First-principles data

## CaPt3O4 in Pm-3n, neutral Ca vacancy, 32-atom cell, from the pure elements
DFT-PBE results
defect formation energy: 4.4 eV

## alpha-Zr in P63/mmc, (11-20) surface, 6.4 Å film
BLYP results
remark: doubtful: it includes the strain energy of another functional's geometry
surface energy: 1.2 J/m²
experiment: Zr (α (hcp), P63/mmc): mean surface energy 1.9 J/m²

## WC-type niobium nitride(11-20) surface, 13.2 Å thick
DFT-PBEsol results
surface energy: 3.2 J/m²

## cubic Ba2YNbO6 (BYNO) in Fm-3m, (110)-oriented surface, 12.0 Å thick
HSE06@PBE results
ionization potential: 6.4 eV

## ε-FeSi in P213, (001) surface, 6.6 Å film
LAK results
remark: doubtful: it includes the strain energy of another functional's geometry
surface energy: 2.6 J/m²

## SnGe in R-3m, (11-20) surface, 6.6 Å film, hydrogen-capped
DFT-PBE results
electron affinity: 4.0 eV

## rutile tungsten dioxide(100) surface, 10.0 Å thick
WC results
density of states within about 0.2 eV of the Fermi level: 0.333 states/eV per atom

## trigonal ordered Mg0.5Zn0.5O in P3m1, V_Zn⁰ defect (site 3 of 3), 48-atom supercell
AM05 results
remark: doubtful: the moment doesn't fit the electron count, so bands are partly filled on this k-mesh
net spin moment of the cell: 1.857 μB
largest spin moment on one atom: 0.226 μB

## tetragonal CdAlGaSe4 in I-4
DFT-PBEsol results
mean electronic relative permittivity: 7.195
long-wavelength refractive index (mean over directions): 2.682
birefringence (extraordinary less ordinary index): -0.018

## Pt3Zn, (111) film, about 9 Å thick, with Ga for the outermost Zn
DFT-PBEsol results
mean distance to the nearest neighbour: 2.708 Å
height between the outermost atoms: 6.784 Å
distance from a replaced site to the nearest atom of the rest of the film: 2.737 Å

## orthorhombic ordered W0.5Mo0.5N in Pmm2
DFT-PBE results
density of states within about 0.4 eV of the Fermi level: 0.505 states/eV per atom

## rhombohedral NbSiC2 in R3m
DFT-PBEsol results
lowest optical phonon at the zone centre (negative if imaginary): 136.8 cm⁻¹